First-principles data

According to r²SCAN, Li₂CrVSe₄ [P2/m, No. 10] has a mean atomic volume of 18.7 Å³ per atom.

According to r²SCAN, Zr₃Pd₁₂In [P4/mmm, No. 123] has a mean atomic volume of 16.0 Å³ per atom.

According to r²SCAN, Rh3Sb [P63/mmc] has a mean atomic volume of 15.2 Å³ per atom.

According to r²SCAN+rVV10, Cs₃Pr₂ScSe₆ [C2/m, No. 12] has a mean atomic volume of 32.8 Å³ per atom.